Computed values

Within r²SCAN+D3(BJ), HfZrGe2O8 (I-4m2) is found to have an average electronic part of the relative permittivity of 4.081, a n_∞ (orientational average) of 2.020 and an extraordinary minus ordinary refractive index of 0.098.

BeZn2CdS4 (P-42m) was studied in DFT-PBEsol, where its average electronic part of the relative permittivity equals 6.001, its n_∞ (orientational average) equals 2.450 and its extraordinary minus ordinary refractive index equals -0.021.

BaTaNO2 (P4mm) was studied in DFT (r2SCAN), where its average electronic part of the relative permittivity equals 5.410 and its n_∞ (orientational average) equals 2.326.

Within DFT (r2SCAN), Rb3ICl2F6 (C2/m) is found to have an average electronic part of the relative permittivity of 2.109 and a n_∞ (orientational average) of 1.452.

Ca2In4S5O3 (Cm) was studied in r²SCAN+D3(BJ)-ATM, where its average electronic part of the relative permittivity equals 5.297 and its n_∞ (orientational average) equals 2.302.

Within DFT-PBEsol, thallium hafnium bromide (C2/m) is found to have an average electronic part of the relative permittivity of 4.705 and a n_∞ (orientational average) of 2.169.

Within DFT (LDA), Tl2HSBr (P4mm) (at the lattice parameters of Tl2HSI) (remark: doubtful: differences from other cells or methods may come from unequal k-meshes, smearings or other settings) is found to have an average electronic part of the relative permittivity of 6.495.

Within EV93, KAgHfF6 (P312) is found to have an average electronic part of the relative permittivity of 2.054, a n_∞ (orientational average) of 1.433 and an extraordinary minus ordinary refractive index of -0.064.

Sr2Hf3S8 (C2/m) was studied in HLE16, where its average electronic part of the relative permittivity equals 5.296 and its n_∞ (orientational average) equals 2.301.

ordered Cd0.2Zn0.8Te (P3m1) (under biaxial strain of +2% in the (0001) plane, other dimensions fixed) was studied in DFT-PBEsol (remark: doubtful), where its average electronic part of the relative permittivity equals 8.937 and its n_∞ (orientational average) equals 2.990.

Within DFT (LDA), cesium titanium(IV) bromide (Fm-3m) (at the lattice parameters of Cs2ZrBr6) is found to have an average electronic part of the relative permittivity of 3.754, a n_∞ (orientational average) of 1.938 and an extraordinary minus ordinary refractive index of 0.000.

Within DFT (r2SCAN), Ba2BO3Br (P321) is found to have an average electronic part of the relative permittivity of 2.781, a n_∞ (orientational average) of 1.668 and an extraordinary minus ordinary refractive index of -0.026.